Au2Sn (#139); HSE12+SOC; density of states within about 0.2 eV of the Fermi level 0.225 states/eV per atom
mercury oxide (#186), on the lattice of CdO; SCAN+rVV10; density of states within about 0.2 eV of the Fermi level 0.080 states/eV per atom
BaPdZnAl (#160); rMS-RPBEl; density of states within about 0.2 eV of the Fermi level 0.670 states/eV per atom; mean Fermi velocity 5.059 10⁵ m/s
YCuP (#187); LDA; density of states within about 0.2 eV of the Fermi level 0.476 states/eV per atom; mean Fermi velocity 4.552 10⁵ m/s
gamma-molybdenum monocarbide (#187), +2% biaxial strain in the (0001) plane, other dimensions held; AM05; density of states within about 0.2 eV of the Fermi level 0.221 states/eV per atom; mean Fermi velocity 5.609 10⁵ m/s; energy relative to the unstrained cell 20.41 meV/atom; mean in-plane stress, positive in tension 15.99 GPa
β-MoGe2 (I4/mmm), +4.5% shear strain between [001] and [100]; PBEsol; density of states within about 0.2 eV of the Fermi level 0.243 states/eV per atom; mean Fermi velocity 4.048 10⁵ m/s; energy relative to the unstrained cell 14.54 meV/atom; shear stress 6.998 GPa
YPtAs (#187); PBEsol+SOC; density of states within about 0.2 eV of the Fermi level 0.398 states/eV per atom; mean Fermi velocity 5.373 10⁵ m/s
Rh2CuAl3 (#156); r2SCAN+D3(BJ)-ATM+SOC; density of states within about 0.2 eV of the Fermi level 0.501 states/eV per atom
Ti3Se2S4 (C2/m), at 4 GPa; LDA; density of states within about 0.2 eV of the Fermi level 0.265 states/eV per atom
Ti3Mn (Immm), at 3 GPa; r2SCAN+rVV10; density of states within about 0.2 eV of the Fermi level 0.718 states/eV per atom; mean Fermi velocity 3.115 10⁵ m/s
CaLaAgGa (F-43m); mBEEF; density of states within about 0.2 eV of the Fermi level 0.631 states/eV per atom; mean Fermi velocity 4.669 10⁵ m/s
TaAgZnIn (#99), on the lattice of ZrAgZnIn; HISS; density of states within about 0.2 eV of the Fermi level 0.305 states/eV per atom; mean Fermi velocity 5.908 10⁵ m/s
Ca2Ni (#140); LDA; density of states within about 0.2 eV of the Fermi level 0.654 states/eV per atom
Sc2ZnAl3 (#166), +1.5% biaxial strain in the (0001) plane; r2SCAN-L; density of states within about 0.2 eV of the Fermi level 0.712 states/eV per atom; energy relative to the unstrained cell 4.686 meV/atom; mean in-plane stress, positive in tension 3.141 GPa
Ni2AuSn2 (#156), at 12 GPa; HSE12; density of states within about 0.2 eV of the Fermi level 0.249 states/eV per atom
GeSbTe3 (R3m); rVV10; density of states within about 0.2 eV of the Fermi level 0.631 states/eV per atom